Simulation summary

When a Zn atom (neighbours O at 1.96, 1.99, 1.99 and 2.00 Å; nearest metal Zn at 2.72 Å; 4.19 Å from the defect) at an O vacancy holding one H (charge 0; as H on metal; the missing O was bonded to 1 Ga and 3 Zn; nearest metals Zn at 1.7 Å, Zn at 1.9 Å, Zn at 2.3 Å, Ga at 2.7 Å and Zn at 3.3 Å) in amorphous oxide of Ga and Zn in the atomic ratio 1:2 is calculated with HSE06 on r²SCAN geometries (remark: not checked against measurements; a learned potential made the glass; the isotropic part lacks core polarization; this form is never the stable one in HSE06), the A_iso(⁶⁷Zn) is 20.4 MHz, the principal ⁶⁷Zn hyperfine coupling constant of smallest magnitude is 19.3 MHz, the intermediate-magnitude principal component of the zinc-67 hyperfine interaction is 19.5 MHz and the ⁶⁷Zn hyperfine principal value (largest in magnitude) is 22.3 MHz.
When an isolated Mo adatom on Mo(110) with 0.25 ML of Zn substituted into the surface layer is calculated with r²SCAN+rVV10 (remark: this method missed its lab check on metal adatoms; the added element's arrangement is assumed), the E_ads (vs. isolated atom, negative = bound) is -4.717 eV.
When a C atom (bonded to O and 2 C) of intact adsorbed acetylacetone (enol) on bare, unpassivated (-111) surface of the monoclinic polymorph of HfO2 (coverage 0.76 per nm²) is calculated with PBEsol ΔSCF on r²SCAN+rVV10 geometries (remark: its lab check passed, but had no case like this; at best metastable, as a reacted form is lower), the C 1s binding energy (referenced to the vacuum level of the adsorbate-free surface, calibrated to one measured line) is 291.81 eV.
We ran r2SCAN meta-GGA on interstitial F next to interstitial H in alpha-quartz SiO2 [P3221] (charge 0, C1 symmetry, atom: the defect's H, with 1 O as neighbours) and found that its H...O separation to the closest acceptor toward which the O-H bond is directed is 2.07 Å, its D···A distance (O–H···O, nearest acceptor faced by the bond) is 3.02 Å and its angle at H between the donor O and the nearest acceptor (O) that the O-H group faces is 166 °.